Simulation summary

crystal	space group	method	result
Cs2Bi2Al2O7	P-3m1, no. 164	HSE06	atomic volume 20.4 Å3/atom
CsNb3S6	P-31m, no. 162	r²SCAN	reflectance difference between polarizations at 555 nm 4 points